When the rubidium bismuth nickel chloride RbBiNiCl$_{6}$ [#149] is calculated with r2SCAN+U+rVV10, the average Rb Bader charge is 0.89 e, the average Bi Bader charge is 1.76 e, the average Ni Bader charge is 1.20 e and the average Cl Bader charge is -0.64 e. When Y2Pt5Cu5 [Pmmm] is calculated with DFT (r2SCAN), the 4d-projected local density of states at the Fermi level per eV per yttrium atom is 0.48, the 5d-projected local density of states at the Fermi level per eV per platinum atom is 0.31 and the 3d-projected local density of states at the Fermi level per eV per copper atom is 0.11. We ran DFT (r2SCAN) on the zirconium copper sulfide Zr$_{3}$CuS [#63] and found that its 4d-projected local density of states at the Fermi level per eV per zirconium atom is 1.30, its 3d-projected local density of states at the Fermi level per eV per copper atom is 0.26 and its 3p-projected local density of states at the Fermi level per eV per sulfur atom is 0.054. We ran DFT (r2SCAN) on ScSbO4 [P21/c] and found that its first-order pressure coefficient of the electronic gap is 43.5 meV/GPa, its calculated dE_g/d ln V is -8.38 eV, its calculated change in the smallest direct energy gap per unit volumetric strain is -8.38 eV and its bulk modulus B is 193 GPa. We ran DFT (r2SCAN) on Li2MoSiN4 [I-4] and found that its electron DOS effective mass is 0.99 m0, its conduction band effective density of states N$_{c}$ at 300 K is 2.5e+19 per cm³, its CB1–CB2 separation is 0.82 eV, its valence-band hole effective mass is 2.1 m0, its effective hole mass for density of states calculations is 7.4 m0 and its effective density of states for holes at T = 300 K is 5e+20 per cm³. We ran DFT (r2SCAN) on the barium copper vanadium oxide BaCu$_{2}$V$_{2}$O$_{8}$ [#2] and found that its VB1–VB2 splitting in the spin channel of the VBM is 0.22 eV. When the potassium plutonium fluoride KPu$_{2}$F$_{6}$ [#139] is calculated with r2SCAN+U, the average K Bader charge is 0.90 e, the average Pu Bader charge is 2.03 e and the average F Bader charge is -0.83 e. We ran DFT (r2SCAN) on intermetallic Ca$_{5}$Ag$_{3}$ [#193] and found that its daylight transmission at 10 nm thickness is 54 %, its bandwidth of hyperbolic dispersion is 0.00 eV and its avg. Im ε$_{inter}$ for λ from 800 to 2500 nm is 38. When YBr3 [R-3] is calculated with r2SCAN+rVV10, the energy offset between the first and second valence bands is 0.11 eV. When intermetallic SrIn$_{5}$ [#191] is calculated with DFT (r2SCAN), the interband imaginary permittivity ε″ at 3 eV is 7.0 and the interband imaginary permittivity ε″ at 5 eV is 3.2. We ran r2SCAN+rVV10 on S4N2 [P42nm] and found that its mean atomic volume is 19 Å3/atom. When FNZn$_{2}$ [#122] is calculated with DFT (r2SCAN), the hole effective mass in the ab plane is 3.8 m0 and the hole effective mass along [001] is 1.8 m0. We ran DFT (r2SCAN) on Ba$_{9}$O$_{24}$Sc$_{2}$Si$_{6}$ [#148] and found that its incompressibility is 90 GPa. When CrF$_{6}$Xe [#14] is calculated with r2SCAN+U+rVV10, the mean-field estimate of the ordering temperature is 9.0 K, the θ$_{CW}$ is -8.1 K, the spin-wave bandwidth is 2.5 meV, the spin-wave velocity v$_{sw}$ (maximum) is 1.3 km/s and the spin-wave velocity along the slowest direction is 0.13 km/s. We ran r2SCAN+rVV10 on NbSiTe [#129] and found that its N(E$_{F}$) is 0.43 per eV per atom. We ran DFT (r2SCAN) on intermetallic Ta$_{5}$Ru$_{6}$Sn [#10] and found that its bare Drude plasma energy is 3.28 eV, its lowest bare plasma energy over all polarisations is 2.37 eV, its lowest plasmon energy ħω_pl is 15.29 eV, its opaque-surface solar absorptance α$_{sol}$ is 44 %, its daylight transmission at 10 nm thickness is 15 % and its bandwidth of hyperbolic dispersion is 0.00 eV. When AgBO$_{4}$Si [#82] is calculated with DFT (r2SCAN), the average Ag Bader charge is 0.71 e, the average Si Bader charge is 3.34 e, the average B Bader charge is 2.46 e and the average O Bader charge is -1.63 e. When intermetallic Sc$_{4}$Ag$_{2}$GaAl [#166] is calculated with DFT (r2SCAN), the G-modulus is 41.9 GPa, the elastic modulus is 108 GPa, the negative ratio of transverse to axial strain is 0.29, the ρ is 5.19 g cm⁻³, the bulk modulus B is 87.0 GPa and the elastic anisotropy index Aᵁ is 0.75. We ran DFT (r2SCAN) on intermetallic Ca$_{2}$InAl [#225] and found that its position of the reflectivity dip is 540 nm and its reflectance at the dip is 52 %. When intermetallic Rh$_{5}$PdSn$_{3}$ [#193] is calculated with DFT (r2SCAN), the N(E$_{F}$) is 0.85 per eV per atom. We ran r2SCAN+U on the lanthanum manganese oxide La$_{2}$Mn$_{2}$O$_{7}$ [#227] and found that its incompressibility is 177 GPa. We ran DFT (r2SCAN) on the barium palladium germanide BaPdGe$_{2}$ [#63] and found that its NN Pd–Ge separation is 2.52 angstrom and its NN Ba–Ge separation is 3.39 angstrom. We ran r2SCAN shifted to the HSE06 gap on the potassium titanium fluoride K$_{2}$TiF$_{6}$ [#186] and found that its static index of refraction (electronic only) is 1.51, its ion-clamped dielectric constant is 2.27, its RI at 589 nm is 1.52, its long-wavelength birefringence is 0.011, its Δn(589 nm) is 0.011 and its Abbe number is 59. As measured, K2TiF6 (P-3m1) has a refractive index of 1.475 (at 589 nm). When the barium manganese bismuth oxide Ba$_{2}$Mn$_{2}$Bi$_{2}$O [#194] is calculated with r2SCAN+rVV10, the VB1–VB2 splitting in the spin channel of the VBM is 0.00 eV.